{"compound": "InAs (indium arsenide)", "space_group": "F-43m", "system": "in uniaxial strain normal to (111), lateral lattice held", "method": "r2SCAN", "distance between the In-As neighbours that the load stretches most (at 15% tensile strain) [Å]": 3.017, "distance between the In-As neighbours that the load stretches most (at 18% tensile strain) [Å]": 3.149}